Simulation summary

At the r2SCAN+D4 level, a sheet of Ga6Te4SeS (Cm) (2 layers) shows an electron band mass of 0.35 m₀.